Calculated properties

formula & space group & system & functional & result \\
\hline
Mg4Ag3In & P4/mmm & substitutional Ga on the In site, 1 in every 4 substituted & r2SCAN & unit-cell edge length a 4.655 angstrom; c-axis lattice parameter 6.949 angstrom; average distance from the dopant site to its 14 nearest neighbors 3.100 angstrom; lattice volume change on a per-atom basis -1.214 % \\
CoPt2 & P-62m & substitutional Au on the Pt site (12-fold site), 1 in every 18 substituted & PBEsol & unit-cell edge length a 7.297 angstrom; c-axis lattice parameter 2.696 angstrom; average distance from the dopant site to its 12 nearest neighbors 2.727 angstrom; lattice volume change on a per-atom basis 0.455 % \\
Nb3Ir & Pm-3n & Zr substituting for Ir, 1 in 8 & r2SCAN & unit-cell edge length a 5.174 angstrom; average distance from the dopant site to its 12 nearest neighbors 2.942 angstrom; lattice volume change on a per-atom basis 1.402 % \\
RuRh4Pt7 & P-3m1 & - & r2SCAN & unit-cell edge length a 2.746 angstrom; c-axis lattice parameter 26.88 angstrom \\
wolframite-type scandium orthotantalate & P2/c & substitutional Ir on the Sc site, 1 in every 8 substituted & HSE06 & unit-cell edge length a 4.781 angstrom; lattice constant b 5.684 angstrom; c-axis lattice parameter 5.105 angstrom; average distance from the dopant site to its 6 nearest neighbors 2.062 angstrom; lattice volume change on a per-atom basis -0.518 % \\
GeSb2Te4 & R3m & Pd substituting for Ge, 1 in 7 & r2SCAN+rVV10 & unit-cell edge length a 4.202 angstrom; c-axis lattice parameter 42.56 angstrom; average distance from the dopant site to its 3 nearest neighbors 2.786 angstrom; lattice volume change on a per-atom basis -1.857 % \\
stannite copper cadmium germanium selenide & - & substitutional Mn on the Cd site, 1 in every 4 substituted & r2SCAN & unit-cell edge length a 5.752 angstrom; c-axis lattice parameter 11.07 angstrom; average distance from the dopant site to its 4 nearest neighbors 2.566 angstrom; lattice volume change on a per-atom basis -0.843 % \\
rhombohedral BiAlO3 & - & substitutional Se on the Bi site, 1 in every 8 substituted & r2SCAN & unit-cell edge length a 5.366 angstrom; c-axis lattice parameter 13.42 angstrom; average distance from the dopant site to its 6 nearest neighbors 2.337 angstrom; lattice volume change on a per-atom basis 0.622 % \\